Al2O2BrCl (Amm2) by r2SCAN+rVV10 → volume 16.3 Å³/atom